DFT results

DFT-r2SCAN predicts that a (001)-oriented surface of K12Zn5GeS12 (space group P1) has a surface energy of 0.25 J/m2.
DFT-r2SCAN gives the (100) surface of beta-SO3 (space group P21/c) a surface energy of 0.03 J/m2.